Crystal, Space group, Case, Method, Remark, Mass-weighted displacement ΔQ between the charge states (+3/+2) [amu^½ Å], Largest displacement of an atom between the charge states (+3/+2) [Å]
HfO2 (hafnium(IV) oxide), Pca2_1, "N atom occupying an O lattice site, O sublattice position coordinated by 3 Hf atoms, mean separation 2.10 Å, total spin magnetization 0 μB (charge state +3), 1 μB (charge state +2)", DFT-HSE06, it has rearranged away from the named sites, 5.35, 0.64